r²SCAN predicts that the (001) surface of Y2Zr2N3 [C2/m] (11.1 Å film) has a nearest-neighbor distance averaged over all atoms of 2.226 Å, a z_max − z_min of the slab's atomic positions of 9.222 Å and a minimum distance between any two atoms of 2.070 Å.
GGA-PBEsol predicts that a (001) film of Zr3Au2Zn4 (about 14 Å thick ({10-11} on the underlying hexagonal axes), with Cu for the outermost Zn) has a nearest-neighbor distance averaged over all atoms of 2.648 Å, a height difference Δz between the highest and lowest atoms of 11.76 Å and a nearest-neighbour distance from a substitution site to the rest of the slab of 2.570 Å.
rVV10 gives a sheet of NdBr3 [Cmcm] (2 layers) a nearest-neighbor distance averaged over all atoms of 2.990 Å, a height difference Δz between the highest and lowest atoms of 10.66 Å and an average layer spacing d_avg of 6.349 Å.
r²SCAN gives the (001) face of Mg3IrCu intermetallic [No. 63] (8.9 Å film) a nearest-neighbor distance averaged over all atoms of 2.609 Å, a z_max − z_min of the slab's atomic positions of 7.436 Å and a minimum distance between any two atoms of 2.564 Å.
r²SCAN predicts that the (001) face of zirconium palladium antimonide ZrPdSb [No. 62] (15.8 Å film) has a nearest-neighbor distance averaged over all atoms of 2.739 Å, a z_max − z_min of the slab's atomic positions of 14.49 Å and a minimum distance between any two atoms of 2.645 Å.
r²SCAN gives the (100) face of cesium barium iodide Cs2BaI4 [No. 12] (13.4 Å film) a nearest-neighbor distance averaged over all atoms of 3.567 Å, a z_max − z_min of the slab's atomic positions of 11.83 Å and a minimum distance between any two atoms of 3.416 Å.
r2SCAN+rVV10 gives a 2D sheet of calcium manganese chloride CaMnCl4 [No. 10] (1 layer) a nearest-neighbor distance averaged over all atoms of 2.575 Å, a height difference Δz between the highest and lowest atoms of 2.854 Å, an a-axis length of 3.854 Å and a unit-cell parameter b of 6.689 Å.
GGA-PBEsol predicts that the (110) face of MgTaRh2 intermetallic [No. 123] (10.7 Å film) has a nearest-neighbor distance averaged over all atoms of 2.637 Å, a z_max − z_min of the slab's atomic positions of 9.111 Å and a minimum distance between any two atoms of 2.510 Å.
GGA-PBEsol gives the (100) face of iron cobalt germanide FeCo4Ge [No. 12] (14.9 Å film) a nearest-neighbor distance averaged over all atoms of 2.411 Å, a z_max − z_min of the slab's atomic positions of 13.45 Å and a minimum distance between any two atoms of 2.363 Å.
GGA-PBEsol gives the (111) surface of EuPd3 [Pm-3m] (9.5 Å film) a nearest-neighbor distance averaged over all atoms of 2.815 Å, a z_max − z_min of the slab's atomic positions of 7.630 Å and a minimum distance between any two atoms of 2.787 Å.
r²SCAN predicts that the (10-10) face of Nb2Cu3Al intermetallic [No. 194] (8.5 Å film) has a nearest-neighbor distance averaged over all atoms of 2.478 Å, a z_max − z_min of the slab's atomic positions of 7.165 Å and a minimum distance between any two atoms of 2.363 Å.
HSE predicts that the (010) face of mercury zinc sulfide HgZnS2 [No. 33] (15.9 Å film) has a nearest-neighbor distance averaged over all atoms of 2.370 Å, a z_max − z_min of the slab's atomic positions of 14.48 Å and a minimum distance between any two atoms of 2.254 Å.
r²SCAN gives the (010) La4N2SSe2 surface [No. 12] (4.0 Å film) a nearest-neighbor distance averaged over all atoms of 2.413 Å, a z_max − z_min of the slab's atomic positions of 3.680 Å and a minimum distance between any two atoms of 2.098 Å.
GGA-PBEsol predicts that the (11-20) surface of MnFePdNi [P3m1] (5.1 Å film) has a nearest-neighbor distance averaged over all atoms of 2.384 Å, a z_max − z_min of the slab's atomic positions of 4.353 Å and a minimum distance between any two atoms of 2.220 Å.
r²SCAN gives the (10-10) face of Sr2NiCu intermetallic [No. 194] (10.8 Å film) a nearest-neighbor distance averaged over all atoms of 2.698 Å, a z_max − z_min of the slab's atomic positions of 9.497 Å and a minimum distance between any two atoms of 2.331 Å.
GGA-PBEsol predicts that the (010) face of iron nickel boride FeNiB2 [No. 11] (4.5 Å film) has a nearest-neighbor distance averaged over all atoms of 1.926 Å, a z_max − z_min of the slab's atomic positions of 2.912 Å and a minimum distance between any two atoms of 1.773 Å.